With PET-OMat-S (machine-learned potential), we obtain for a neutral Mo vacancy in WMoTe4 [P21/m] (24-atom cell, from the pure elements) (remark: doubtful: it includes the strain energy of another functional's geometry) an E_f of 2.03 eV.